Calculated properties

1. baddeleyite-type HfO$_2$, interstitial Cu atom paired with N incorporated on the O sublattice, charge +2, on the O site with 3 Hf at 2.04 to 2.14 Å, atom: N with 1 Cu at 1.84 Å and 3 Hf at 2.15 to 2.20 Å, part of the defect: PBEsol ΔSCF on r²SCAN geometries (remark: such values missed their lab check) N 1s core-level binding energy shift relative to substitutional N on the O site in charge state -1 1.39 eV
2. SiO$_2$-covered Si$_3$N$_4$, N atom (bonded to 1 N at 1.51 Å and 2 Si at 1.72 to 1.82 Å; 2.6 Å from the defect's centre; 3.5 Å into the amorphous Si3N4 from the interface) at interstitial O (charge 0; 2.4 Å into the amorphous Si3N4 from the interface) in a stack: HSE06 ΔSCF (remark: atoms' shifts narrowly missed their lab check; one small model of the interface; atoms move off their sites) N 1s BE shift (reference: mean peak position inside the amorphous Si$_3$N$_4$, defect absent) 1.29 eV